Calculated properties

LaMo2N6Y (space group Pm) was studied in r2SCAN, where its volume equals 16.1 Å³ per atom.

Within r2SCAN, the (10-10) surface of MgLaPd2 (space group R-3m) (7.8 Å film) is found to have a density of states within about 0.2 eV of the Fermi level of 0.457 states/eV per atom.

N at the B position (6-fold site) in B3Ru2 (space group P6_3/mmc) (1 out of 24) was studied in r2SCAN, where its density of states within about 0.4 eV of the Fermi level equals 0.267 states/eV per atom.

Within HSE06, AsInK (space group P-1) is found to have a lattice constant a of 11.15 Å, a lattice constant b of 4.348 Å, a lattice constant c of 7.900 Å, a density of 4.040 g/cm³, a mean distance to the nearest neighbour of 2.921 Å and a mean distance from As to its 3 nearest neighbours of 2.743 Å.

Within PET-OMat-S (machine-learned potential), Hf substituting for Pu in PuZn2 (space group Fd-3m) (1 in 8) is found to have a substitution energy of 0.34 eV.

A neutral Au vacancy in NbRuAu (space group Cmcm) (36-atom cell, from the pure elements) was studied in SevenNet-l3i5 (machine-learned potential), where its formation energy equals 1.11 eV.

Ni substituting for Nb in fergusonite LaNbO4 (space group C2/c) (1 in 4) was studied in DD-RSH-CAM, where its computed gap between filled and empty levels equals 1.340 eV, its net spin moment of the cell equals 5 μB and its largest spin moment on one atom equals 2.353 μB.

Within r2SCAN, the cobalt diselenide(100) surface (space group C2/m) (8.8 Å slab) is found to have a work function of 5.27 eV.

the Pd2Sn3Sr3(010) surface (space group C2/m) (4.7 Å slab) was studied in HSE06, where its work function equals 3.03 eV.

double perovskite Ba2O6UZn was studied in GAM, where its computed widest gap near the Fermi level equals 1.497 eV and its computed gap between filled and empty levels equals 1.497 eV.

Within HSE06, Rh substituting for Si in Nb3Si2 (space group P4/mbm) (1 in 12) is found to have a density of states within about 0.4 eV of the Fermi level of 0.372 states/eV per atom.

Within r2SCAN, Sn at the Mg position (14-fold site) in AlMg5Pd (space group P4/mmm) (1 out of 20) is found to have a density of states within about 0.4 eV of the Fermi level of 0.321 states/eV per atom.